* polar orthorhombic (Pca21) Hf0.5Zr0.5O2 with La on 12.5% of the cation sites, Ge on 6.25% of the cation sites and compensating vacancies on 3.12% of the O sites, stress-free, one quasi-random Hf13Zr13La4Ge2O62 cell, uniform polarization reversal with oxygen crossing the cation planes, through Pbcm: r2SCAN (remark: not checked against measurements; includes an atom's hop to another site) switching barrier 197.2 meV per formula unit, energy of the reversed state relative to the start, with the dopants left in place 31.8 meV per formula unit, spontaneous polarization (half the charge switched along c) 76.2 μC/cm²
* N2H4* dissociation to NH2NH* and H* on the Ru(0001) surface at a Cp precoverage of 1.9 nm⁻², lateral cell area: 1.59 nm²: rev-vdW-DF2 (remark: this method missed its lab check on clean surfaces' barriers) activation barrier from the adsorbed reactant 0.83 eV, reverse activation barrier from the separately adsorbed products 1.65 eV